DFT results

formula & symmetry & system & method & remark & result \\
\hline
AlMe2(OiPr) adsorbed on bare NiSi(010), in the setting Pnma, whose b is the shortest axis & - & non-dissociative adsorption, θ = 0.44 nm⁻² & r²SCAN+rVV10 & the thin slab distorts; the surface is metastable, as it has a lower form; at best metastable, as a reacted form is lower in r2SCAN+rVV10 & substrate deformation energy E_def,sub 0.32 eV; adsorbate preparation energy 1.51 eV; interaction energy between the deformed adsorbate and the deformed surface -4.56 eV; ΔE_c,nl on adsorption (nonlocal dispersion term) -0.64 eV \\
amorphous In-Ga-Zn oxide (In:Ga:Zn = 2:1:2) & - & O atom (of a hydroxyl; neighbours Ga at 2.02 Å (which has 5 O), Ga at 2.02 Å (5 O), Zn at 2.29 Å (5 O); H at 0.971 Å; 0.97 Å from the defect) at interstitial H (charge -1; as a hydroxyl; nearest metals Ga at 2.5 Å, Ga at 2.6 Å, Zn at 2.7 Å, Zn at 2.7 Å and Zn at 3.0 Å) & r²SCAN ΔSCF & a learned potential made the glass; it may ionize in a larger cell; metals trap two of the electrons, and in HSE06 such forms are almost never as stable as charge +1; includes a lasting rearrangement of the glass; without the cell's charged background, about 0.2 eV higher per unit of positive charge & O 1s core-level binding energy shift relative to the O average in the defect-free film 1.37 eV \\
monoclinic HfO2 & P21/c & Ni on Hf's site, net spin 2 μB at charge -2 and 1 μB at charge -3 & HSE06 & the host also self-traps holes; such energies were too low in their lab check & vertical emission energy for radiative hole capture at charge state -3 3.77 eV \\
amorphous Si36N22C28H54 (SiCN:H, [H] = 39 at.%) & - & reaction Si-H + HCl → Si-Cl + H2 of one molecule with one Si-H bond, at one 1.49 Å bond picked as typical, with the attacked Si bonded to 1 H, 2 N and 1 C, and the leaving H to 1 Si, before the molecule comes & r²SCAN+rVV10 & the glass is a bond-switching model & Bader charge on Si at the site of attack 2.90 e; atoms-in-molecules (AIM) net charge of the leaving hydrogen -0.68 e \\